Computed values

When a free-standing 2D crystal of SnGeS2Se2 (uniaxial ε = -2% along the shortest lattice translation) is calculated with WC, the electron affinity (EA) is 5.5 eV.

We ran r²SCAN on a sheet of TiS2 and found that its electron affinity (EA) is 5.8 eV.

We ran RPBE on a free-standing 2D crystal of MoWS4 and found that its electron affinity (EA) is 3.9 eV.

When a free-standing 2D crystal of HfSTe is calculated with r²SCAN, the electron affinity (EA) is 4.6 eV.

We ran GGA-PBE on a free-standing 2D crystal of AlCrBr6 and found that its electron affinity (EA) is 4.8 eV.

We ran GGA-PBEsol on a free-standing 2D crystal of MoWSe4 (uniaxial ΔL/L0 = +1.2% along the in-plane direction orthogonal to a shortest lattice vector) and found that its electron affinity (EA) is 3.8 eV.

We ran HSE06@PBE on a free-standing 2D crystal of SnGeSeTe (uniaxial ε = +1% along the shortest lattice translation) (remark: doubtful) and found that its electron affinity (EA) is 3.9 eV.

We ran GGA-PBEsol on a free-standing 2D crystal of Sb2Se2Te (remark: doubtful) and found that its electron affinity (EA) is 4.3 eV.

When a free-standing 2D crystal of MoWO6 (-0.75% in-plane biaxial strain) is calculated with HSE03 (remark: doubtful), the electron affinity (EA) is 7.2 eV.

When a sheet of SnCdS2 is calculated with vdW-DF-cx (remark: doubtful), the electron affinity (EA) is 4.1 eV.

We ran HSE06 on a sheet of GeSb2Te4 (remark: doubtful) and found that its electron affinity (EA) is 4.5 eV.

When a free-standing 2D crystal of antimony telluride (Sb2Te3) (uniaxial ε = +0.8% along the shortest lattice translation) is calculated with GGA-PBE, the electron affinity (EA) is 4.4 eV.

When a free-standing 2D crystal of InBi2SbTe6 (+1% in-plane biaxial strain) is calculated with HSE03 (remark: doubtful), the electron affinity (EA) is 4.9 eV.

We ran GGA-PBEsol on a sheet of Bi2InSbSe6 (remark: doubtful) and found that its electron affinity (EA) is 4.8 eV.

When a free-standing 2D crystal of GaBi2SbTe6 (at the lattice parameters of Bi2InSbTe6) is calculated with GGA-PBEsol, the electron affinity (EA) is 4.6 eV.

When a free-standing 2D crystal of VSeTe (+0.5% in-plane biaxial strain) is calculated with GGA-PBE, the electron affinity (EA) is 5.0 eV.

We ran GGA-PBEsol on a free-standing 2D crystal of GeSSe (remark: doubtful) and found that its electron affinity (EA) is 5.6 eV.

When a free-standing 2D crystal of Bi3SbTe6 (uniaxial ε = -1.2% along the shortest lattice translation) is calculated with revPBE+D3(BJ), the electron affinity (EA) is 4.1 eV.

We ran LDA on a free-standing 2D crystal of SnZrS4 (+1% in-plane biaxial strain) and found that its electron affinity (EA) is 6.6 eV.

When a sheet of CuTe2Cl (+2.4% biaxial strain in its plane) is calculated with HSE06+D3(BJ), the electron affinity (EA) is 4.0 eV.

We ran HSE06 on a sheet of GeSb2STe3 (remark: doubtful) and found that its electron affinity (EA) is 4.7 eV.

We ran LAK on a free-standing 2D crystal of SnZrS2Se2 (uniaxial ε = -1% along the shortest lattice translation) (remark: doubtful) and found that its electron affinity (EA) is 6.2 eV.

We ran rev-vdW-DF2 on a free-standing 2D crystal of Pb3CdO4 (+0.8% in-plane biaxial strain) (remark: doubtful) and found that its electron affinity (EA) is 2.9 eV.

We ran PW91 on a free-standing 2D crystal of hafnium diselenide (HfSe2) and found that its electron affinity (EA) is 5.0 eV.